Simulation summary

PET-OMat-S+D3(BJ) (machine-learned potential) predicts that hexagonal WMoS2Se2 (P-6m2) (+0.5% [1-100] uniaxial strain) has a volume of 18.7 Å³ per atom.
PET-OMat-S (machine-learned potential) predicts that tetragonal HfZrCo6B (P4mm) ((100) in-plane biaxial strain of -1.2%) has an energy relative to the unstrained cell of 4.116 meV/atom and a mean in-plane stress, positive in tension of -4.645 GPa.
PET-MAD-S 1.6 (machine-learned potential) gives rhombohedral Hf2Zr2C3As (R-3m) a volume of 14.4 Å³ per atom.
PET-OMat-S (machine-learned potential) predicts that Sr2HfTiO6 (Pmm2) (+3% biaxial strain in the (100) plane, other dimensions held) has an energy relative to the unstrained cell of 20.80 meV/atom and a mean in-plane stress, positive in tension of 7.423 GPa.